Calculated properties

According to DFT (PBE), a neutral Al interstitial in InAl4P5 (space group Cm) (30-atom cell) has a largest shift of a host atom of 0.135 Å.
According to DFT (PBEsol), neutral H at an interstitial site in low cristobalite (silica) (supercell of 24 atoms) has a largest shift of a host atom of 0.034 Å.
According to DFT (r2SCAN), a neutral Sr interstitial in triclinic Ba2SrSi6 (space group No. 2) (supercell of 36 atoms) has a largest shift of a host atom of 0.963 Å.
At the DFT (PBE) level, a neutral O vacancy (site 2 of 3) in orthorhombic LaYAl2O6 (space group No. 44) (supercell of 60 atoms) shows a largest shift of a host atom of 0.042 Å.
According to DFT (PBEsol), a neutral Zr interstitial in orthorhombic ZrTiSi4 (space group No. 38) (supercell of 30 atoms) has a largest shift of a host atom of 3.942 Å.
According to DFT (r2SCAN), a neutral O interstitial in smithsonite (zinc carbonate) (supercell of 40 atoms) has a largest shift of a host atom of 0.732 Å.
At the DFT (PBEsol) level, neutral H at an interstitial site in trigonal CdHgTe2 (space group No. 156) (supercell of 36 atoms) shows a largest shift of a host atom of 0.613 Å.
At the r2SCAN+D3(BJ) level, a neutral Se interstitial in hexagonal NbWSe4 (space group No. 187) (supercell of 54 atoms) shows a largest shift of a host atom of 1.201 Å.
At the DFT (PBEsol) level, a neutral Li interstitial in rutile VO2 (space group P42/mnm) (24-atom cell) shows a largest shift of a host atom of 0.166 Å.
According to DFT (PBEsol), neutral H at an interstitial site in trigonal Al2Cu (space group No. 164) (+2% equibiaxial strain in (0001) ∥ cubic {111}, supercell size: 27 atoms) has a largest shift of a host atom of 0.160 Å.
According to DFT (PBEsol), a neutral O interstitial in NaBi (space group P4/mmm) (32-atom cell) has a largest shift of a host atom of 0.319 Å.
According to DFT (PBE), a neutral Li interstitial in CsCaCl3 (space group Cmmm) (under -1.5% of biaxial strain in the (110) plane (on the ordered crystal's own axes), 30-atom cell) has a largest shift of a host atom of 0.598 Å.
According to DFT (PBE), a neutral Cu interstitial in Sr2H3I (space group P-3m1) (24-atom cell) has a largest shift of a host atom of 0.845 Å.
According to DFT (PBEsol), a neutral H interstitial in Au (space group Fm-3m) (27-atom cell) has a largest shift of a host atom of 0.096 Å.
According to DFT (r2SCAN), neutral N at an interstitial site in trigonal Ag5Pb2O6 (space group No. 162) (supercell of 26 atoms) has a largest shift of a host atom of 1.253 Å.
At the DFT (PBEsol) level, a neutral In interstitial in rhombohedral In2ScGaO6 (space group No. 146) (supercell of 40 atoms) shows a largest shift of a host atom of 0.672 Å.
According to DFT (PBE), neutral O at an interstitial site in rhombohedral ScGaN2 (space group No. 166) (supercell of 28 atoms) has a largest shift of a host atom of 0.572 Å.
At the DFT-LDA level, a neutral N vacancy (site 4 of 6) in In4GaAlN6 (space group P3m1) (36-atom cell) shows a largest shift of a host atom of 0.165 Å.
At the PBE+D3(BJ) level, neutral Cu at an interstitial site in t-selenium (supercell of 27 atoms) shows a largest shift of a host atom of 0.366 Å.
According to DFT (PBEsol), a neutral As interstitial in trigonal InGa2AsSb2 (space group No. 156) (supercell of 24 atoms) has a largest shift of a host atom of 1.478 Å.
At the DFT (PBEsol) level, a neutral Al interstitial in face-centered cubic aluminum (supercell of 36 atoms) shows a largest shift of a host atom of 1.153 Å.
According to rVV10, neutral Li at an interstitial site in orthorhombic palladium diselenide (supercell of 24 atoms) has a largest shift of a host atom of 0.302 Å.
At the DFT (PBE) level, neutral F at an interstitial site in trigonal InGa2As3 (space group No. 156) (supercell of 24 atoms) shows a largest shift of a host atom of 0.238 Å.
At the DFT (PBEsol) level, a neutral Se interstitial in trigonal HgZn3S3Se (space group No. 156) (supercell of 32 atoms) shows a largest shift of a host atom of 1.417 Å.